Calculated properties

| Formula | Space group | Case | Functional | Result |
|---|---|---|---|---|
| tetragonal In4Ti2Ca | I4/mmm | - | DFT-PBEsol | single-crystal elastic constant C33 117.9 GPa; single-crystal elastic constant C44 48.71 GPa; Poisson's ratio from the Hill-averaged bulk and shear moduli 0.260; polycrystalline longitudinal sound velocity 4.526 km/s; transverse acoustic velocity vT in polycrystalline form 2.577 km/s; Debye temperature from elastic wave velocities 306.8 K |
| tetragonal Bi2Ba3C7 | I4/mmm | - | MACE-MPA-0 (machine-learned potential) | lowest q = 0 optical phonon frequency ν_opt (minus sign if imaginary) -334.9 cm⁻¹ |
| rhombohedral Na3LaSe3 | R-3 | - | PET-OMAD-S (machine-learned potential) | single-crystal elastic constant C44 14.39 GPa; Poisson's ratio from the Hill-averaged bulk and shear moduli 0.331; polycrystalline longitudinal sound velocity 3.479 km/s; transverse acoustic velocity vT in polycrystalline form 1.747 km/s; Debye temperature from elastic wave velocities 190.4 K |
| tetragonal Bi2NiGd | P4/nmm | - | DFT (r2SCAN) | formation energy per atom -0.5 eV per atom |
| monoclinic Mo3ReSSe7 | Pm | - | r2SCAN+D3(BJ) | volumetric mass density 7.296 g/cm3; average nearest-neighbor distance ⟨dNN⟩ 2.481 angstrom; cell length a 5.715 angstrom; length of lattice vector b 3.273 angstrom; unit cell dimension c 12.88 angstrom; conventional-cell β 90.09 deg |
| Fe3Co2PtNi6 | Pm | - | DFT-PBEsol | net spin moment 1.3 μB per atom |
| monoclinic CuLiRbAs | P21/m | +3% equibiaxial strain in (001) | DFT-PBEsol | average volume per atom 26 Å3/atom |
| hexagonal PtSeTe | P63mc | - | r2SCAN+D3(BJ) | calculated energy band gap 0.0 eV |